Simulation summary

With r2SCAN+SOC, we obtain for AlN2Ti7 (space group Fm-3m, no. 225) (remark: doubtful: it includes the strain energy of another functional's geometry) a formation energy of -0.95 eV per atom.
Calculations on Cs3RhF6 (space group R-3) with DFT (LDA) yield a static k value of 6.6.